DFT results

When Ag2GeTeO6 (R3) is calculated with r²SCAN, the mean longitudinal polar phonon is 48 meV.
When LaIn3S6 (P21/m) is calculated with r²SCAN, the rms displacement along one axis at 298 K (La) is 0.090 Å, the rms displacement along one axis at 298 K (In) is 0.110 Å and the rms displacement along one axis at 298 K (S) is 0.099 Å.
When holes in O3-NaRhO2 is calculated with r2SCAN with spin–orbit coupling (remark: The undoped crystal's own electrons and holes change the coefficient by 10 μV/K or more up to 10¹⁸ per cm³ at 900 K, and the second set's often at heavier doping and lower temperature too. Those values hang on the gap, and on giving electrons and holes the same relaxation time. r2SCAN usually makes a gap too narrow. HSE06 gives these bands a gap of 3.22 eV; The holes are so heavy that they may hop rather than move in bands, which the calculation assumes), the highest power factor over relaxation time (300 K) is 21 ×10¹⁰ W/(m K² s), the highest power factor over relaxation time (600 K) is 32 ×10¹⁰ W/(m K² s) and the highest power factor over relaxation time (900 K) is 36 ×10¹⁰ W/(m K² s).
When SrAuScS3 (P21/m) is calculated with r²SCAN (remark: without LO-TO splitting), the top optical phonon is 313 cm-1.